First-principles data

1. MnAuS2 (P2/c): PET-OMat-S (machine-learned potential) (remark: without LO-TO splitting) highest Γ-point phonon frequency 369 cm-1
2. Bi3InSTe5 (Cm): rVV10 (remark: without LO-TO splitting) highest Γ-point phonon frequency 199 cm-1
3. GaAlAsSb (P2/m): PET-OMAD-S (machine-learned potential) (remark: without LO-TO splitting) highest Γ-point phonon frequency 376 cm-1
4. MgTaRh2 (P4/mmm): SevenNet-0 (machine-learned potential) (remark: doubtful: it relaxed to a cell whose proportions differ from the given one's by over 8%; without LO-TO splitting) highest Γ-point phonon frequency 212 cm-1
5. Hg2Pd4Mg3 (P-3m1): PBEsol (remark: without LO-TO splitting) highest Γ-point phonon frequency 278 cm-1
6. ordered Zr0.5Hf0.5N (P3m1): PET-OMat-S (machine-learned potential) (remark: without LO-TO splitting) highest Γ-point phonon frequency 514 cm-1
7. KSbCl4 (C2/m): PBEsol+D3 (remark: doubtful: it relaxed to a cell whose proportions differ from the given one's by over 8%; without LO-TO splitting) highest Γ-point phonon frequency 260 cm-1
8. NiFe3Mn4 (P-4m2): MEAM (force field) (remark: without LO-TO splitting) highest Γ-point phonon frequency 232 cm-1
9. K2Li2HfTe4 (C2/m): PBEsol (remark: without LO-TO splitting) highest Γ-point phonon frequency 371 cm-1
10. AgAsF4 (Pmn21): PBEsol (remark: without LO-TO splitting) highest Γ-point phonon frequency 549 cm-1
11. CuNiCo4 (P-6): r2SCAN (remark: without LO-TO splitting) highest Γ-point phonon frequency 295 cm-1
12. Ag2Pt5Zr (I4/mmm): EAM (force field) (remark: without LO-TO splitting) highest Γ-point phonon frequency 203 cm-1
13. Sr2BaPBi (P4/mmm): PET-MAD-S 1.6 (machine-learned potential) (remark: without LO-TO splitting) highest Γ-point phonon frequency 275 cm-1
14. BeHg2Se2Te (P3m1): MACE-MPA-0 (machine-learned potential) (remark: without LO-TO splitting) highest Γ-point phonon frequency 494 cm-1
15. In2AsBi (I-42d): SevenNet-0 (machine-learned potential) (remark: without LO-TO splitting) highest Γ-point phonon frequency 189 cm-1
16. PtPdLaGe2 (I-4m2): HSE06 (remark: without LO-TO splitting) highest Γ-point phonon frequency 229 cm-1